Simulation summary

## Zn impurity at the bcc-Mo Σ13(510)[001] STGB, substituting for Mo 3.0 Å from the boundary plane, one solute atom per 0.76 nm²
DFT (r2SCAN) results
remark: this method missed its lab check
segregation energy from substitutional solution in bulk molybdenum (negative when the solute is bound): -0.08 eV